{"compound": "YAu4", "space_group": "C2/m", "system": "cadmium-on-gold substitution (Cd_Au), 1-in-24 replacement", "method": "OFR2", "mean density of states in a window of roughly ±0.4 eV centred on EF [states/eV per atom]": 0.264}
{"compound": "Sc4GeTe3", "space_group": "Cmmm", "system": "I substituting for Te (site 2 of 2), 1 in 12", "method": "PET-MAD-S 1.6 (machine-learned potential)", "substitution energy E_sub [eV]": 1.19}
{"compound": "RuPt6Pd", "space_group": "P4/mmm", "system": "neutral platinum vacancy defect (v_Pt) (next to 2 Pd, 8 Pt and 2 Ru), supercell of 32 atoms", "method": "rev-vdW-DF2", "mean density of states in a window of roughly ±0.4 eV centred on EF [states/eV per atom]": 1.393}
{"compound": "Sc3IrGa5(10-10) slab", "space_group": "P-62m", "system": "slab thickness = 17.1 Å", "method": "HISS", "WF [eV]": 3.73}
{"compound": "Ag4Cl2IBr", "space_group": "I-4", "method": "DFT-PBEsol", "longitudinal acoustic velocity (polycrystalline average) [km/s]": 2.834, "polycrystalline transverse sound velocity [km/s]": 0.853, "θD^el [K]": 95.07}
{"compound": "reidite (ZrSiO4)", "system": "copper-on-zirconium substitution (Cu_Zr), 1-in-8 replacement", "method": "DFT-r2SCAN", "computed widest gap in the density of states around EF [eV]": 3.582, "computed occupied-unoccupied gap [eV]": 0.030, "measured": "undoped ZrSiO4 (amorphous): band gap 6.0 eV"}
{"compound": "Zr3AlC2 MAX phase", "system": "titanium-on-aluminum substitution (Ti_Al), 1-in-6 replacement", "method": "PET-OMat-S (machine-learned potential)", "substitution energy E_sub [eV]": 1.49}
{"compound": "BaCu2Si(10-10) slab", "space_group": "P6_3/mmc", "system": "slab thickness = 3.6 Å", "method": "optB88-vdW", "remark": "doubtful", "WF [eV]": 3.41}